Simulation summary

HSE06 hybrid DFT run on orthorhombic MgLaNdCoCd (Pmmm, orthorhombic), superlattice with a 1 + 1 repeat finished: electronic DOS in a window of about ±0.4 eV centered on the Fermi energy = 0.569 states/eV per atom, near-E_F spin polarization = 2.77 %, largest single-site spin moment (m_max) = 2.938 Bohr magnetons
WC run on tetragonal ZrTaV₂GeSi (P4mm, tetragonal), superlattice with a 1 + 1 repeat finished: electronic DOS in a window of about ±0.4 eV centered on the Fermi energy = 0.492 states/eV per atom
r2SCAN meta-GGA run on hexagonal ordered Hf₀.₅Zr₀.₅CuGa (P6̄m2, hexagonal), superlattice with a 2 + 2 repeat finished: electronic DOS in a window of about ±0.4 eV centered on the Fermi energy = 0.622 states/eV per atom
r2SCAN meta-GGA run on Sr2RuNbO6 (Fm-3m) finished: electronic DOS in a window of about ±0.4 eV centered on the Fermi energy = 0.253 states/eV per atom, near-E_F spin polarization = -85.60 %, largest single-site spin moment (m_max) = 0.800 Bohr magnetons
DFT-LDA run on orthorhombic VPdPt (Pmmm, orthorhombic), superlattice with a 1 + 1 repeat finished: electronic DOS in a window of about ±0.4 eV centered on the Fermi energy = 0.746 states/eV per atom
DFT-LDA run on monoclinic Nb₂S₃ (P2₁/m, monoclinic) (remark: doubtful: the cell's symmetry or starting geometry may have kept it from a lower structure) finished: electronic DOS in a window of about ±0.4 eV centered on the Fermi energy = 0.496 states/eV per atom
HSE06 hybrid DFT run on Ni6MnBi (Fm-3m), 1 + 1 superlattice finished: electronic DOS in a window of about ±0.4 eV centered on the Fermi energy = 0.332 states/eV per atom, near-E_F spin polarization = -11.51 %, largest single-site spin moment (m_max) = 4.004 Bohr magnetons
TPSS run on trigonal ordered Ta₀.₅Nb₀.₅CrC (P3m1, trigonal) finished: electronic DOS in a window of about ±0.4 eV centered on the Fermi energy = 0.508 states/eV per atom
r2SCAN meta-GGA run on hexagonal LaCeCu₂Si₂ (P6̄m2, hexagonal), superlattice with a 2 + 2 repeat finished: electronic DOS in a window of about ±0.4 eV centered on the Fermi energy = 1.482 states/eV per atom, near-E_F spin polarization = 56.82 %, largest single-site spin moment (m_max) = 0.513 Bohr magnetons
r2SCAN+rVV10 run on TiS (P63/mmc) finished: electronic DOS in a window of about ±0.4 eV centered on the Fermi energy = 0.583 states/eV per atom
DFT (PBEsol) run on TaTiSi (P4/nbm), 2 + 2 superlattice finished: electronic DOS in a window of about ±0.4 eV centered on the Fermi energy = 0.588 states/eV per atom
SCAN+rVV10 run on TaN (P-62m) finished: electronic DOS in a window of about ±0.4 eV centered on the Fermi energy = 0.106 states/eV per atom
DFT (PBEsol) run on tetragonal Hf₂RuRh (P4/mmm, tetragonal), superlattice with a 4 + 4 repeat (remark: doubtful: the cells may differ in a second way, such as a distortion that only some of them made, so their differences needn't come from the stated change) finished: electronic DOS in a window of about ±0.4 eV centered on the Fermi energy = 0.582 states/eV per atom
PBEsol+SOC run on Gd2SbO2 (I4/mmm) finished: electronic DOS in a window of about ±0.4 eV centered on the Fermi energy = 0.158 states/eV per atom, largest single-site spin moment (m_max) = 6.727 Bohr magnetons, magnitude of the largest atomic orbital magnetic moment = 0.026 Bohr magnetons
SCAN+rVV10 run on trigonal Ag₄PtAu (P3̄m1, trigonal), superlattice with a 1 + 1 repeat finished: electronic DOS in a window of about ±0.4 eV centered on the Fermi energy = 0.301 states/eV per atom
BLYP run on Ca2LuGeN (P4/mmm) finished: electronic DOS in a window of about ±0.4 eV centered on the Fermi energy = 0.091 states/eV per atom
BEEF-vdW run on trigonal ordered ZrS₁.₂₅Se₀.₅Te₀.₂₅ (P3m1, trigonal) finished: electronic DOS in a window of about ±0.4 eV centered on the Fermi energy = 0.262 states/eV per atom
BLYP run on tetragonal TiNbMoRu₄Ag (P4mm, tetragonal), superlattice with a 2 + 2 repeat finished: electronic DOS in a window of about ±0.4 eV centered on the Fermi energy = 0.643 states/eV per atom
DFT (PBEsol) run on δ1-MoN finished: electronic DOS in a window of about ±0.4 eV centered on the Fermi energy = 0.542 states/eV per atom
DFT (PBEsol) run on ZrSnS2TeSe (Cc), 1 + 1 superlattice finished: electronic DOS in a window of about ±0.4 eV centered on the Fermi energy = 0.241 states/eV per atom
MN15-L run on cubic BaScN₃ (Pm3̄m, cubic) finished: electronic DOS in a window of about ±0.4 eV centered on the Fermi energy = 1.031 states/eV per atom
GFN1-xTB (tight binding) run on monoclinic Nb₂Se₃ (P2₁/m, monoclinic) finished: electronic DOS in a window of about ±0.4 eV centered on the Fermi energy = 1.059 states/eV per atom
BEEF-vdW run on orthorhombic CoNi₄Ir₇ (Cmmm, orthorhombic) finished: electronic DOS in a window of about ±0.4 eV centered on the Fermi energy = 1.371 states/eV per atom
r2SCAN+SOC run on Cr4AlGa (P4/mmm), 1 + 1 superlattice (remark: doubtful) finished: electronic DOS in a window of about ±0.4 eV centered on the Fermi energy = 0.860 states/eV per atom, largest single-site spin moment (m_max) = 0.460 Bohr magnetons, magnitude of the largest atomic orbital magnetic moment = 0.003 Bohr magnetons